compound	space group	theory	remark	excess enthalpy over a mechanical mixture of Fm-3m Ba2CoWO6 and Fm-3m Ca2CoWO6 [meV atom⁻¹]
BaCaCoWO6	F-43m	PET-OMat-S (machine-learned potential)	doubtful: the cell and its end members may not have kept one structure	18.61